Simulation summary

According to rev-vdW-DF2, the reaction C2* → 2 C* on Mo/Si-terminated tetragonal MoSi2(110) (remark: a much lower path may exist) has a r‡(C–C), breaking bond of 1.86 Å, a magnitude of the TS imaginary frequency with the slab atoms held fixed of 300 cm-1, a Bader charge on the adsorbate in the transition state (net) of -3.19 e and a ZPE correction to the forward barrier of -0.07 eV.
At the rev-vdW-DF2 level, C2H2* splitting into 2 CH* on Si-terminated Mo3Si(110) precovered with 11.8 N per nm² (simulation cell of 1.35 nm² in the surface plane) (remark: the layer has a lower arrangement that the search missed; the surface itself rearranges; the layer rearranges into a lower form than its reference; may include a further rebuilding of the surface) shows a r‡(C–C), breaking bond of 1.84 Å, a magnitude of the TS imaginary frequency with the slab atoms held fixed of 436 cm-1, a Bader charge on the adsorbate in the transition state (net) of -1.91 e and a ZPE correction to the forward barrier of -0.08 eV.